DFT results

compound & system & method & remark & result \\
\hline
Hf(CH$_3$) on the mixed hafnium/nitrogen-terminated HfN (100) surface & - & optB88-vdW//rev-vdW-DF2 & the same calculation in rev-vdW-DF2 missed its lab check & ΔE$_f$ (vs. Hf(s), CH$_4$(g), H$_2$(g)) 1.45 eV \\
N_i point defect near the interface of a-SiO$_2$ on a-InGaZnO$_4$ & 1.8 Å into the amorphous InGaZnO4 from interface 2, bonded to 1 Ga + 2 O at charge +3, bonded to 1 In + 1 O + 1 Si + 1 Zn at charge -1, Fermi level at the VBM of amorphous InGaZnO4, against N2 molecules & DFT-HSE06 & one site in one model; includes a wider rearrangement of the stack; its depth differs with its charge; not checked against measurements & defect formation energy in charge state -1 6.42 eV \\
Al(iPr-amd) adsorbed on Al/Cu-terminated η2-CuAl(001) (axes b < c < a) & iPr-amd: N,N'-diisopropylacetamidinate & rev-vdW-DF2 & this method missed its lab check & formation energy taking Al(s), CH$_4$(g), NH$_3$(g) and H$_2$(g) as the reference states 5.11 eV \\
SiH$_3$SiH$_2$SiH$_2$ adsorbed on Si-terminated Mo$_3$Si(110) precovered with 14.8 F per nm² & 1.35 nm² surface supercell & rev-vdW-DF2 & this method missed its lab check on clean surfaces; the surface itself rearranges; the layer rearranges into a lower form than its reference; the layer has a lower arrangement that the search missed; may include a further rebuilding of the surface & reaction energy of formation from gaseous SiH$_4$ and gaseous H$_2$ -0.37 eV \\
CH2CH2OH adsorbed on Mo(110) precovered with 2.3 (Cp) per nm² & 1.75 nm² cell & RPBE//rev-vdW-DF2 & the same calculation in rev-vdW-DF2 missed its lab check on clean surfaces & formation energy referenced to gas-phase CH$_4$, H$_2$O and H$_2$ 2.87 eV \\
SiH$_2$Cl adsorbate on the Co/Si-terminated CoSi(100) slab with a pre-existing Si adlayer of 13.7 atoms nm⁻² & 1.17 nm² surface supercell & optB88-vdW//rev-vdW-DF2 & the same calculation in rev-vdW-DF2 missed its lab check on clean surfaces & formation energy referenced to gas-phase SiH$_4$, HCl and H$_2$ -1.68 eV; weakening of adsorption relative to the clean surface (positive if weaker) 0.43 eV \\
SiCl adsorbed on Si-terminated NbSi$_2$(10$\bar{1}$2) precovered with 3.9 N per nm² & 1.53 nm² surface supercell & rev-vdW-DF2 & this method missed its lab check on clean surfaces; the surface itself rearranges; the layer has a lower arrangement that the search missed; the search may have missed a lower arrangement of the layer & formation energy referenced to gas-phase SiH$_4$, HCl and H$_2$ -1.45 eV; weakening of adsorption relative to the clean surface (positive if weaker) 0.22 eV \\
O_i near the interfaces of the Hf$_{0.5}$Zr$_{0.5}$O$_2$/SiO$_2$/Si(001) stack & 2.8 Å into the amorphous Hf0.5Zr0.5O2 from interface 2, the first interface of SiO2 with Hf0.5Zr0.5O2, bonded to 2 Hf + 1 Zr at charge -2, Fermi level at the VBM of Si, against O2 molecules & DFT-r2SCAN & one site in one model; the defect moves or rebonds away from this site; not checked against measurements & defect formation energy in charge state -2 -3.13 eV \\
CHCCHCC on Al/Co-terminated CoAl(110) in the presence of preadsorbed oxygen (4.4 × 10¹⁴ atoms/cm²) & 0.91 nm² surface supercell & optB88-vdW//rev-vdW-DF2 & the same calculation in rev-vdW-DF2 missed its lab check on clean surfaces; the layer rearranges into a lower form than its reference & reaction energy of formation from gaseous CH$_4$ and gaseous H$_2$ 6.61 eV; weakening of adsorption relative to the clean surface (positive if weaker) 0.51 eV \\
SiH2Cl adsorbed on Si-terminated tetragonal MoSi2(112) precovered with 3.6 (Cp) per nm² & 1.65 nm² cell & optB88-vdW//rev-vdW-DF2 & the same calculation in rev-vdW-DF2 missed its lab check on clean surfaces; the search may have missed a lower arrangement of the layer & formation energy referenced to gas-phase SiH$_4$, HCl and H$_2$ -0.93 eV \\
near-interface oxygen interstitial in SiO$_2$/4H-SiC(11$\bar{2}$0) & 0.8 Å from interface 1 on the a-SiO$_2$ side, q = +1: 2 Si neighbours, q = -2: 2 Si neighbours, E$_F$ = E$_{VBM}$(4H-SiC), O$_2$ molecule as reference & DFT-r2SCAN & one site in one model; its rebonding leaves an atom further out short of a bond; the defect moves or rebonds away from this site; not converged with the cell's size; its depth differs with its charge; not checked against measurements & defect formation energy in charge state -2 1.80 eV \\
Cl at an interstitial site in amorphous In-Ga-Zn oxide (In:Ga:Zn = 1:3:2 at. ratio) & site where it relaxes to chloride at q = -1, with Cl–Ga bonds of 2.35 and 2.55 Å, Fermi level at the CBM, referenced to ½Cl$_2$ & DFT-HSE06 & a learned potential made the glass; not checked against measurements; one site in one model; includes a lasting rearrangement of the glass & formation energy in charge state -1 -1.05 eV \\
Al(CH$_3$)$_2$ adsorbate on the IrAl(110) slab with mixed Al–Ir termination and a pre-existing adlayer of 2.9 CH$_2$CHCH$_2$ units per nm² & 1.02 nm² surface supercell & rev-vdW-DF2 & this method missed its lab check on clean surfaces & ΔE$_f$ (vs. Al(s), CH$_4$(g), H$_2$(g)) -0.46 eV; weakening of adsorption relative to the clean surface (positive if weaker) 0.02 eV \\
C_i point defect near the interface of a-Al$_2$O$_3$ on a-InGaZn$_4$O$_7$ & 5.7 Å into the amorphous InGaZn4O7 from interface 2, bonded to 3 O at charge +4, bonded to 1 In + 2 O at charge +2, Fermi level at the VBM of amorphous InGaZn4O7, against graphite & HISS & one site in one model; includes a wider rearrangement of the stack; not converged with the cell's size; its depth differs with its charge; not checked against measurements & defect formation energy in charge state +3 -4.64 eV \\
interstitial chlorine in amorphous indium gallium oxide (In:Ga = 1:2) & at a site where it relaxes in charge state -1 to a chloride ion with one Cl–Ga bond of 2.62 Å and two Cl–In bonds of 2.81 and 2.83 Å, Fermi level at the CBM, relative to ½Cl$_2$ & DFT-r2SCAN & a learned potential made the glass; not checked against measurements; one site in one model & formation energy in charge state -1 -0.88 eV \\
O vacancy near the amorphous SiO$_2$/β-Ga$_2$O$_3$($\bar{2}$01) interface & 1.0 Å into the β-Ga2O3 from interface 1, at a site bonded to 3 Ga + 1 Si, Fermi level at the VBM of β-Ga2O3, against O2 molecules & DFT-HSE06 & one site in one model; not converged with the cell's size; not checked against measurements & defect formation energy in charge state +2 -1.36 eV \\